First-principles data

the decomposition of surface-bound C2H4 to surface-bound CH2CH and H on Rh(111) with 6.0 coadsorbed CH3C per nm² (supercell area of 1.01 nm²) was studied in RPBE//rev-vdW-DF2 (remark: not checked against measurements), where its ΔrE for separately adsorbed species equals 0.06 eV. the reaction MoO2Cl2* + Zn* → MoO2Cl* + ZnCl* on Mo(110) was studied in harmonic transition-state theory on RPBE//rev-vdW-DF2 (remark: only an estimate, as no saddle converged), where its log10 of the forward rate constant in s⁻¹ at 200 °C, per site at unit coverages equals 7.8, its log10 of the forward rate constant in s⁻¹ at 300 °C, per site at unit coverages equals 8.7, its log10 of the forward rate constant in s⁻¹ at 400 °C, per site at unit coverages equals 9.3 and its common logarithm of the rate constant of the back reaction in s⁻¹ per site, at 300 °C and unit coverages equals 8.6. Within ωB97M(2) with measured sublimation enthalpies and rev-vdW-DF2's formation energy of the solid, the reaction ScCp2Cl(g) + 4 Al(CH3)3(g) + H2(g) → Al3Sc(s) + AlCl(g) + 2 CpH(g) + 12 CH3(g) (remark: the same calculation in ωB97M-V missed its lab check) is found to have a change in enthalpy on reaction, ΔH, at 298 K of 24.11 eV. An O atom (in C5CrO5; bonded to C; one of 3 alike) of reacted Cr(CO)6 (split into C5CrO5 (on Ru) and CO (on Ru)) on Ru(0001) with one hcp-bound O atom per four top-layer Ru atoms (2×2 periodicity) (adsorbate coverage of 0.99 per nm²) was studied in r2SCAN ΔSCF on r2SCAN+rVV10 geometries (remark: its lab check passed, but had no case like this; other products may be lower), where its O 1s core-electron binding energy (CEBE) from EF on a scale anchored to one measured line equals 532.34 eV. the reaction Ti(N(CH3)2)(NH3)(Cp)* → Ti(N(CH3)2)(NH2)(Cp)* + H* on N/Ti-terminated TiN(100) was studied in harmonic transition-state theory on r2SCAN+rVV10//rev-vdW-DF2 (remark: the same calculation in rev-vdW-DF2 missed its lab check on barriers), where its log10 of the forward rate constant in s⁻¹ at 200 °C equals 9.8, its log10 of the forward rate constant in s⁻¹ at 300 °C equals 10.2, its log10 of the forward rate constant in s⁻¹ at 400 °C equals 10.5 and its common logarithm of the rate constant of the back reaction in s⁻¹ per site, at 300 °C and unit coverages equals 1.5. the reaction Al(CH3CH(CH2)CH3)(EtCp)* → Al(CH3CH(CH2)CH3)* + (EtCp)* on Al/Ir-terminated IrAl(110) was studied in RPBE//rev-vdW-DF2 (remark: this method puts whole depositions too far uphill), where its ΔrE for separately adsorbed species equals -0.38 eV. A neutral Sb atom on Si's site in clean Si(001)-2×1, strained by −1.5% in its plane (2.29 nm² cell) was studied in r2SCAN+rVV10, where its average antimony–host bond length in the first atomic layer of the surface equals 2.62 Å, its mean Sb–host bond distance with Sb in the 2nd atomic layer equals 2.58 Å, its mean length of the Sb atom's bonds to the host (in the third atomic layer (between the dimer rows)) equals 2.58 Å, its mean length of the Sb atom's bonds to the host (in the third atomic layer (under a dimer row)) equals 2.77 Å, its mean length of the Sb atom's bonds to the host (in the fourth atomic layer (between the dimer rows)) equals 2.57 Å and its mean length of the Sb atom's bonds to the host (in the fourth atomic layer (under a dimer row)) equals 2.54 Å. Within DFT-HSE06, O vacancy in the vicinity of the a-InGaZn4O7/a-HfO2 interface (at a depth of 1.0 Å in amorphous HfO2 from interface 1, with 2 Hf and 1 Zn nearest neighbors) (remark: one site in one model; a charge may be bound only by the small cell) is found to have a net spin magnetic moment in charge state +1 of 1 μ_B, a closest Zn···Hf approach across the vacancy at charge state +1 of 3.30 Å and a Hirshfeld spin moment of the Zn atom carrying the most spin, charge state +1 of 0.33 μ_B. polar orthorhombic (Pca21) HfO2 with Ca on 3.12% of the cation sites and compensating vacancies on 1.56% of the O sites ((111) film at -1% biaxial strain, one quasi-random Hf31CaO63 cell) was studied in r2SCAN+rVV10, where its mean qB(Ca) equals 1.57 e, its mean qB(Hf) equals 2.73 e and its mean qB(O) equals -1.37 e. Within CCSD(T)//ωB97X-D3(BJ), the gas-phase dissociative electron attachment e⁻ + SiMe3Cl → SiMe3 + Cl⁻ (remark: not checked against measurements) is found to have an Eth (thermochemical, 0 K) of 1.51 eV. AsH3 on unpassivated C54-TiSi2(001) (not dissociated, surface concentration 0.64E14 cm-2) was studied in RPBE (remark: the thin slab distorts; the surface is metastable, as it has a lower form; at best metastable, as a reacted form is lower in r2SCAN+rVV10), where its minimum As-Ti distance between adsorbate As and surface Ti equals 2.76 Å. the isolated neutral As–La diatomic system (lowest-energy electronic solution found) was studied in scalar-relativistic r2SCAN, where its HOMO level at 0.3 Å separation equals -3.66 eV, its HOMO level at 0.35 Å separation equals -2.76 eV, its HOMO level at 0.4 Å separation equals -4.64 eV, its HOMO level at 0.45 Å separation equals -3.68 eV, its HOMO level at 0.5 Å separation equals -3.71 eV and its HOMO level at 0.6 Å separation equals -4.11 eV. AuCl3 → AuCl2 + Cl (gas phase) was studied in r2SCAN-D4//ωB97X-D3(BJ) (remark: not checked against measurements), where its ΔE_diss(0 K) equals 1.32 eV. An O atom (bonded to 1 Ga and 2 Zn; 3.55 Å from the defect) at interstitial H (charge +1; as a hydroxyl; nearest metals Ga at 2.3 Å, Zn at 2.6 Å, Zn at 2.9 Å, Zn at 3.6 Å and Zn at 3.6 Å) in low-density non-crystalline InGaZnO4 (mass density 5.53 g/cm³) was studied in LAK on r2SCAN geometries (remark: such values missed their lab check; a learned potential made the glass; includes a lasting rearrangement of the glass), where its C_Q (e²qQ/h) of ¹⁷O equals 4.92 MHz. Within BEEF-vdW on rescaled rev-vdW-DF2 geometries, one Mo dopant at a first-layer Pt lattice site of the Pt(111) slab (remark: the same calculation in rev-vdW-DF2 missed its lab check on pure metals) is found to have a substitution energy E_sub (Mo on the Pt site, elemental solid reference states) of -0.64 eV and a seg. energy (ref. like site at depth 4.6 Å, negative favors this site) of 1.02 eV. Within ωB97X-D3(BJ), gaseous NbO(OMe)2 (name: dimethoxooxoniobium) is found to have a length of the shortest bond between central Nb and ligand O of 1.702 Å, a max. central atom-ligand distance d(Nb-O) of 1.891 Å, a smallest oxygen–niobium–oxygen angle of 116 degrees and a θ_max(O–Nb–O) of 123 degrees.